[rev-vdW-DF2] bare α-Al2O3(0001), band of the symmetric N-C stretch of CH3 bonded to N (mixed with the rock of CH3 bonded to N; one mode per cell) at the reacting site after the step SiMe3(NMe2) → SiMe3* + NMe2*, 1.4 nm² cell (remark: not checked against measurements; the product may have lower forms): IR intensity per cell from the dynamic dipole normal to the surface = 37 km/mol
[DFT-r2SCAN] TiAl3 in I4/mmm, Au impurity, rich limits set by the pure elements or spontaneous vacancies, ignoring other compounds (remark: this method missed its lab check; this route is in doubt): equilibrium activation energy Q for diffusion via Al vacancies in the Ti-rich limit, measured from its lowest-energy site = 3.01 eV, activation energy for Al-vacancy-mediated diffusion at equilibrium under Al-rich conditions, referenced to the most stable site = 3.75 eV